Simulation summary

Crystal  Case  Functional  Remark  Result
monoclinic (P21/c) Hf0.5Zr0.5O2 with Ce on 3.12% of the cation sites  stress-free, one quasi-random Zr16Hf15CeO64 cell  HSE06 on r2SCAN+rVV10 geometries  not checked against measurements  highest occupied level relative to that of the polar Pca2_1 phase, aligned at the anions 0.01 eV; ΔE_CBM vs polar Pca21 phase (anion alignment) 0.07 eV
monoclinic (P21/c) Hf0.5Zr0.5O2 with In on 12.5% of the cation sites and Ta on 12.5% of the cation sites  stress-free, one quasi-random Hf12Zr12In4Ta4O64 cell  HSE06 on r2SCAN+rVV10 geometries  not checked against measurements  highest occupied level relative to that of the polar Pca2_1 phase, aligned at the anions 0.01 eV; ΔE_CBM vs polar Pca21 phase (anion alignment) -0.25 eV
amorphous Ta2O5 with 4.7×10¹⁴ OH/cm²  reaction O-H* + HfCp2Me2 → O-Hf(C5H5)Me2* + CpH (HfCp2Me2 = bis(cyclopentadienyl)dimethylhafnium), cell footprint 1.27 nm², gas pressure set to 10 Pa  transition-state theory on rev-vdW-DF2//r2SCAN+rVV10  this method missed its lab check on sticking probabilities; one patch of a glass that a learned potential made; the slab has a lower form; with estimated vibrations  log10(r_net / s⁻¹) per site at 150 °C, competing reactions neglected -5.1; log10(r_net / s⁻¹) per site at 250 °C, competing reactions neglected -4.6; log10(r_net / s⁻¹) per site at 350 °C, competing reactions neglected -4.2; log10(r_net / s⁻¹) per site at 450 °C, competing reactions neglected -3.9
amorphous In-Ga-Zn-O (In:Ga:Zn = 3:1:2)  O atom (neighbours Ga at 1.89 Å (which has 4 O), Ga at 1.90 Å (3 O), Zn at 2.05 Å (4 O), Zn at 2.37 Å (4 O); 2.36 Å from the defect) at an O vacancy (charge 0; the missing O was bonded to 1 In, 1 Ga and 2 Zn; nearest metals Ga at 1.7 Å, In at 1.9 Å, Zn at 2.4 Å, Zn at 2.9 Å and Zn at 2.9 Å), broadened by 1 eV, energy scale aligned to the experimental peak of ZnO  LAK with a full core hole on r2SCAN geometries  such values missed their lab check; a learned potential made the glass; includes a lasting rearrangement of the glass  rising-edge energy at 0.25 Mb in the O K-edge absorption spectrum 532.52 eV; spectral centroid E_c of the oxygen K-edge absorption in the range 528 to 548 eV 538.49 eV; O K-edge XAS peak position (1st of 3 peaks) 534.6 eV; energy of the 2nd of 3 maxima in the oxygen K-edge X-ray absorption spectrum 537.2 eV; E_peak (O K-edge absorption, peak 3 of 3) 546.5 eV
amorphous Al2O3 with 7.2×10¹⁴ OH/cm²  reaction O-H* + SiPh(OMe)3 → O-SiPh(OMe)2* + MeOH (SiPh(OMe)3 = trimethoxy(phenyl)silane), cell footprint 2.22 nm², gas pressure set to 10 Pa  transition-state theory on rev-vdW-DF2//r2SCAN+rVV10  this method missed its lab check on sticking probabilities; a higher saddle may lie on the way; a lower path may exist; an unconfirmed saddle; one patch of a glass that a learned potential made; the saddle may be that of another motion; the slab has a lower form; with estimated vibrations  log10(r_net / s⁻¹) per site at 150 °C, competing reactions neglected 4.3; log10(r_net / s⁻¹) per site at 250 °C, competing reactions neglected 4.2; log10(r_net / s⁻¹) per site at 350 °C, competing reactions neglected 3.5; log10(r_net / s⁻¹) per site at 450 °C, competing reactions neglected 2.6
Ge–Sn bond cleavage in GeF3-SnH3 (a cluster model of GeSn) by HF in aqueous solution  extra explicit waters: 3, etchant: 1 M, mechanism: associative  LC-ωPBE-D3(BJ)/SMD//B3LYP-D4  this method missed its lab check; no saddle was found, so a constrained structure stands in for it; in ωB97M-V/SMD it lies below a neighboring minimum, so is no barrier from that side  Gibbs free energy of the first transition state (Ge-O bond formation) relative to the separated reactants at 25 °C 34.1 kJ/mol
amorphous TiSi2O6  reaction Ti-O + H2O → Ti-OH + H-O of one molecule with one Ti-O bond, at one 1.75 Å bond picked for a low transition state, with the attacked Ti bonded to 4 O, and the leaving O to 2 Ti at an angle of 99° to the bond, at the transition state  r2SCAN+rVV10  a learned potential made the glass; other bonds change too; the attacked bond doesn't fully break  imaginary frequency (rest of the glass fixed) 597 1/cm; d(Ti–O) between the attacked and leaving atoms 1.98 Å; Ti–O distance (attacked atom to the molecule's O) 2.15 Å; interatomic distance between the reacting molecule's O and the migrating H 1.13 Å; internuclear distance r from the migrating H to the leaving-group O 1.30 Å
neutral Nb atom interacting with a second neutral Nb atom in vacuum  head-on impact, CM-frame energies, lowest electronic state obtained  scalar-relativistic Hartree-Fock  not checked against measurements  internuclear separation at closest approach for E = 3 eV 1.883 Å; internuclear separation at closest approach for E = 10 eV 1.603 Å; internuclear separation at closest approach for E = 30 eV 1.379 Å; internuclear separation at closest approach for E = 100 eV 1.131 Å; internuclear separation at closest approach for E = 300 eV 0.908 Å; internuclear separation at closest approach for E = 1000 eV 0.663 Å
Si3N4 in the amorphous state  reaction Si-N + HF → Si-F + H-N of one molecule with one Si-N bond, for one 1.66 Å Si–N bond selected for low product energy, attacked Si coordinated by 4 N, leaving N by 2 Si, Si–N–Si angle 113°  rev-vdW-DF2 on r2SCAN+rVV10 geometries  the same calculation in r2SCAN+rVV10 missed its lab check on reaction energies; a learned potential made the glass; the molecule splits at another bond first; the attacked bond doesn't fully break  overall reaction energy from the free gas molecule and guest-free glass to the product (negative if downhill) -1.76 eV
clean Si(001)-2×1, strained by +3.0% in its plane  reaction Ga (second layer) + Si (top layer) → Ga (top layer) + Si (second layer) (direct exchange between the top two layers; the two bonded atoms swap places directly, with no adatom or vacancy to help), 2.51 nm² cell  rev-vdW-DF2//r2SCAN+rVV10  not checked against measurements; a bare dimer is flat rather than buckled in some state; a structure isn't fully relaxed; its electronic state is in doubt; on this stretched face a flat dimer may be lower; other bonds change too  activation energy E_a 1.43 eV; reverse barrier height E_b,rev 1.91 eV
gaseous MoO2Cl(OiPr)  name: chloro(isopropoxo)dioxomolybdenum  ωB97M-V without VV10//ωB97X-D3(BJ)  -  electric dipole moment 4.03 D
anatase-type TiO2 with 4 substitutional Ta and 1 vacancy, all on the Ti sublattice, per 16-formula-unit cell  relaxed to zero stress, lowest-energy configuration sampled, SG C2, axes as in ideal anatase, a ≤ b  DFT (PBEsol)  not checked against measurements; functionals disagree on whether it's polar; includes local shifts around the defects  mean Ti polar displacement along the a axis 0.002 Å; mean Ti polar displacement along the b axis 0.002 Å; average Ti polar off-centering along c 0.000 Å; ionic contribution to the polarization based on formal charges 0.9 μC/cm2
In-Zn-O in the amorphous phase (In:Zn at. ratio 2:1)  O atom (bonded to 2 In and 1 Zn; 3.89 Å from the defect) at interstitial H (charge +1; as a hydroxyl; nearest metals In at 2.6 Å, Zn at 2.6 Å, In at 2.7 Å, In at 3.1 Å and In at 3.2 Å)  LAK on r2SCAN geometries  such values missed their lab check; a learned potential made the glass; includes a lasting rearrangement of the glass  NQCC C_Q for ¹⁷O 4.69 MHz
a vacancy of O at the 180° domain wall on (100) in polar orthorhombic (Pca21) ZrO2  with the tetragonal pattern reversed and the polar layers in register, charge +2, defect at (0.25, 0.25, 0.25) of the non-polar parent's cell, 4-fold O site, one defect per 51 Å² of wall, wall moving with oxygen crossing the cation plane  PBEsol on r2SCAN+rVV10 geometries  not checked against measurements; the wall slides freely from some places; uncorrected for its images' field, which can attract the wall  highest overall energy barrier for domain-wall motion past the defect in the easier direction 0.397 eV; maximum cumulative energy rise as the domain wall passes the defect, harder direction 0.404 eV
fourth transition state in the aqueous cleavage of the Si-O bond of SiF3-OSi(NH2)3 (a cluster model of silicon oxynitride) by water  3 further explicit waters, in pure water, associative path; at this point: Si-O breaks  ωB97M-V/SMD//B3LYP-D4  -  Wiberg index of the scissile Si–O bond to the leaving group 0.16; IAO charge on the central Si atom 2.07 e; q_IAO(leaving O) -0.89 e
Ti(C6H6)2* → Ti(C6H6)* + C6H6* reaction on aluminum-terminated γ-TiAl(110)  -  harmonic transition-state theory on optB88-vdW//rev-vdW-DF2  the same calculation in rev-vdW-DF2 missed its lab check on barriers; the saddle is mainly another motion than the bond's breaking  base-10 logarithm of the forward reaction rate constant in s⁻¹ at 200 °C 1.3; base-10 logarithm of the forward reaction rate constant in s⁻¹ at 300 °C 3.3; base-10 logarithm of the forward reaction rate constant in s⁻¹ at 400 °C 4.7; log10(k_rev/s⁻¹) at 300 °C, per site at unit coverages -10.5; log10 of the reaction probability per incident gas molecule at 300 °C -6.6